1. InCsO2 in R-3m, No. 166: r2SCAN+rVV10 V/N 16.9 Å3/atom